| Compound | System | Method | Remark | (-1/-2) charge transition level above the VBM of amorphous InGaZn$_{4}$O$_{7}$ [eV] |
|---|---|---|---|---|
| interstitial O near the a-HfO$_{2}$/a-InGaZn$_{4}$O$_{7}$ interface | in amorphous HfO$_{2}$, 2.4 Å away from interface 1, relaxed coordination 3 × Hf + 1 × O in charge state +2 and 4 × Hf in charge state -2 | r²SCAN | one site in one model; a metastable level in HSE06; the glass itself may hold the carrier; includes a wider rearrangement of the stack; the defect moves or rebonds away from this site; not converged with the cell's size; the same calculation in HSE06 missed its lab check | 0.55 |